Computed values

breithauptite (NiSb) in P63/mmc, +3% uniaxial strain along [0001], other dimensions held by PBEsol -> resistivity times mean free path, ρλ (in the basal plane) 9.445 10⁻¹⁶ Ω m², resistivity times mean free path, ρλ (along c) 10.16 10⁻¹⁶ Ω m², energy relative to the unstrained cell 8.784 meV/atom, uniaxial stress, positive in tension 5.519 GPa
AgCu2Sb in P-6m2, on the lattice of InCu2Sb by r2SCAN -> resistivity times mean free path, ρλ (in the basal plane) 9.152 10⁻¹⁶ Ω m², resistivity times mean free path, ρλ (along c) 8.286 10⁻¹⁶ Ω m²
LaCu2 in P6/mmm, at 5 GPa by PBEsol -> resistivity times mean free path, ρλ (in the basal plane) 9.280 10⁻¹⁶ Ω m², resistivity times mean free path, ρλ (along c) 14.69 10⁻¹⁶ Ω m²
α-Ti by r2SCAN -> resistivity times mean free path, ρλ (in the basal plane) 12.99 10⁻¹⁶ Ω m², resistivity times mean free path, ρλ (along c) 10.60 10⁻¹⁶ Ω m²
NiCuSn2 in P-3m1 by r2SCAN -> resistivity times mean free path, ρλ (in the basal plane) 8.592 10⁻¹⁶ Ω m², resistivity times mean free path, ρλ (along c) 12.23 10⁻¹⁶ Ω m²
HfRuPdSi2 in I-4m2 by r2SCAN -> resistivity times mean free path, ρλ (in the basal plane) 16.47 10⁻¹⁶ Ω m², resistivity times mean free path, ρλ (along c) 9.036 10⁻¹⁶ Ω m², Poisson's ratio (Hill average) 0.303, longitudinal speed of sound in a polycrystal 5.775 km/s, transverse speed of sound in a polycrystal 3.071 km/s, elastic Debye temperature 411.7 K
TaVC2 in P-3m1, on the lattice of MoVC2 by r2SCAN -> resistivity times mean free path, ρλ (in the basal plane) 7.579 10⁻¹⁶ Ω m², resistivity times mean free path, ρλ (along c) 9.051 10⁻¹⁶ Ω m²
hexagonal PdTe by r2SCAN -> resistivity times mean free path, ρλ (in the basal plane) 13.53 10⁻¹⁶ Ω m², resistivity times mean free path, ρλ (along c) 7.156 10⁻¹⁶ Ω m²
TaMo3 in P4/mmm by PBEsol -> resistivity times mean free path, ρλ (in the basal plane) 7.210 10⁻¹⁶ Ω m², resistivity times mean free path, ρλ (along c) 7.224 10⁻¹⁶ Ω m²
L12 ScAl3 in Pm-3m, biaxial ε_∥ = +0.8%, (111) plane by r2SCAN -> resistivity times mean free path, ρλ (in the basal plane) 13.37 10⁻¹⁶ Ω m², resistivity times mean free path, ρλ (along c) 13.29 10⁻¹⁶ Ω m², energy relative to the unstrained cell 1.440 meV/atom, mean in-plane stress, positive in tension 1.702 GPa
TiTaNb2 in P4mm by r2SCAN -> resistivity times mean free path, ρλ (in the basal plane) 4.685 10⁻¹⁶ Ω m², resistivity times mean free path, ρλ (along c) 6.210 10⁻¹⁶ Ω m²
Mo in Im-3m, -0.8% biaxial strain in the (001) plane by PW91 -> resistivity times mean free path, ρλ (in the basal plane) 5.931 10⁻¹⁶ Ω m², resistivity times mean free path, ρλ (along c) 5.913 10⁻¹⁶ Ω m², energy relative to the unstrained cell 3.763 meV/atom, mean in-plane stress, positive in tension -4.382 GPa
body-centered cubic Li, biaxial ε_∥ = -1.6%, (001) plane by rev-vdW-DF2 -> resistivity times mean free path, ρλ (in the basal plane) 9.451 10⁻¹⁶ Ω m², resistivity times mean free path, ρλ (along c) 9.509 10⁻¹⁶ Ω m², energy relative to the unstrained cell -0.158 meV/atom, mean in-plane stress, positive in tension -0.013 GPa
TaVN in P3m1, on the lattice of TaVC by r2SCAN -> resistivity times mean free path, ρλ (in the basal plane) 10.08 10⁻¹⁶ Ω m², resistivity times mean free path, ρλ (along c) 9.296 10⁻¹⁶ Ω m²
L12 LaPd3, biaxial ε_∥ = -3.6%, (001) plane by PBEsol -> resistivity times mean free path, ρλ (in the basal plane) 18.07 10⁻¹⁶ Ω m², resistivity times mean free path, ρλ (along c) 17.32 10⁻¹⁶ Ω m², energy relative to the unstrained cell 28.54 meV/atom, mean in-plane stress, positive in tension -8.069 GPa
NiCuAl3 in P3m1 by r2SCAN -> resistivity times mean free path, ρλ (in the basal plane) 13.64 10⁻¹⁶ Ω m², resistivity times mean free path, ρλ (along c) 18.54 10⁻¹⁶ Ω m², Poisson's ratio (Hill average) 0.215, longitudinal speed of sound in a polycrystal 7.293 km/s, transverse speed of sound in a polycrystal 4.394 km/s, elastic Debye temperature 600.4 K
Hf2CB in R-3m, lattice parameters set to Hf2CN values by PBEsol -> resistivity times mean free path, ρλ (in the basal plane) 8.154 10⁻¹⁶ Ω m², resistivity times mean free path, ρλ (along c) 10.37 10⁻¹⁶ Ω m²
TaAl in P4/mmm by PBEsol -> resistivity times mean free path, ρλ (in the basal plane) 15.63 10⁻¹⁶ Ω m², resistivity times mean free path, ρλ (along c) 9.011 10⁻¹⁶ Ω m²
NbRuRhAl in P4mm by r2SCAN -> resistivity times mean free path, ρλ (in the basal plane) 10.31 10⁻¹⁶ Ω m², resistivity times mean free path, ρλ (along c) 12.09 10⁻¹⁶ Ω m²
MoGeC2 in R3m, lattice parameters set to MoSiC2 values by r2SCAN -> resistivity times mean free path, ρλ (in the basal plane) 15.00 10⁻¹⁶ Ω m², resistivity times mean free path, ρλ (along c) 56.77 10⁻¹⁶ Ω m²
NbTaN2 in P-3m1, lattice parameters set to HfTaN2 values by PBEsol -> resistivity times mean free path, ρλ (in the basal plane) 13.27 10⁻¹⁶ Ω m², resistivity times mean free path, ρλ (along c) 16.91 10⁻¹⁶ Ω m²
Cu in Fm-3m, -0.8% biaxial strain in the (001) plane by r2SCAN -> resistivity times mean free path, ρλ (in the basal plane) 6.554 10⁻¹⁶ Ω m², resistivity times mean free path, ρλ (along c) 6.505 10⁻¹⁶ Ω m², energy relative to the unstrained cell 0.639 meV/atom, mean in-plane stress, positive in tension -1.046 GPa
white tin (Sn) by PW91 -> resistivity times mean free path, ρλ (in the basal plane) 7.942 10⁻¹⁶ Ω m², resistivity times mean free path, ρλ (along c) 9.672 10⁻¹⁶ Ω m²
hcp Mg in P6_3/mmc, pressure: 8 GPa by PBE -> resistivity times mean free path, ρλ (in the basal plane) 9.937 10⁻¹⁶ Ω m², resistivity times mean free path, ρλ (along c) 9.056 10⁻¹⁶ Ω m²
fcc Au, biaxial ε_∥ = -1%, (001) plane by PW91 -> resistivity times mean free path, ρλ (in the basal plane) 8.723 10⁻¹⁶ Ω m², resistivity times mean free path, ρλ (along c) 8.614 10⁻¹⁶ Ω m², mean in-plane stress, positive in tension -0.397 GPa
HfRuNiSi2 in I-4m2 by PBEsol -> resistivity times mean free path, ρλ (in the basal plane) 15.81 10⁻¹⁶ Ω m², resistivity times mean free path, ρλ (along c) 8.705 10⁻¹⁶ Ω m², Poisson's ratio (Hill average) 0.295, longitudinal speed of sound in a polycrystal 5.979 km/s, transverse speed of sound in a polycrystal 3.225 km/s, elastic Debye temperature 443.4 K
hexagonal close-packed La, pressure: 4 GPa by PBEsol -> resistivity times mean free path, ρλ (in the basal plane) 7.617 10⁻¹⁶ Ω m², resistivity times mean free path, ρλ (along c) 5.854 10⁻¹⁶ Ω m²
SnSb in I4mm by PBE -> resistivity times mean free path, ρλ (in the basal plane) 9.802 10⁻¹⁶ Ω m², resistivity times mean free path, ρλ (along c) 61.44 10⁻¹⁶ Ω m²
fcc Pd, +2.25% biaxial strain in (001), no Poisson relaxation by PBEsol -> resistivity times mean free path, ρλ (in the basal plane) 4.142 10⁻¹⁶ Ω m², resistivity times mean free path, ρλ (along c) 4.191 10⁻¹⁶ Ω m², energy relative to the unstrained cell 18.82 meV/atom, mean in-plane stress, positive in tension 8.436 GPa
NaIn2 in P63/mmc by PBEsol -> resistivity times mean free path, ρλ (in the basal plane) 22.68 10⁻¹⁶ Ω m², resistivity times mean free path, ρλ (along c) 8.679 10⁻¹⁶ Ω m², Poisson's ratio (Hill average) 0.317, longitudinal speed of sound in a polycrystal 2.838 km/s, transverse speed of sound in a polycrystal 1.468 km/s, elastic Debye temperature 165.6 K
HfTiNbN3 in I4mm by PBEsol -> resistivity times mean free path, ρλ (in the basal plane) 5.353 10⁻¹⁶ Ω m², resistivity times mean free path, ρλ (along c) 21.99 10⁻¹⁶ Ω m², Poisson's ratio (Hill average) 0.262, longitudinal speed of sound in a polycrystal 7.268 km/s, transverse speed of sound in a polycrystal 4.128 km/s, elastic Debye temperature 623.5 K
NbC in P-6m2 by r2SCAN -> resistivity times mean free path, ρλ (in the basal plane) 6.633 10⁻¹⁶ Ω m², resistivity times mean free path, ρλ (along c) 8.881 10⁻¹⁶ Ω m²